formula  functional  C-H bond length in the transition state (breaking bond) [angstrom]  imaginary frequency of the transition state (magnitude, rigid slab) [cm-1]  net atomic Bader charges summed over the adsorbate in the transition state [e]  ΔE$_{ZPE}$‡ for the forward reaction [eV]
loss of one H atom from adsorbed CH$_3$CHC to the Ru(0001) surface, leaving CH$_2$CHC* and H*  rev-vdW-DF2  1.61  908  -0.63  -0.16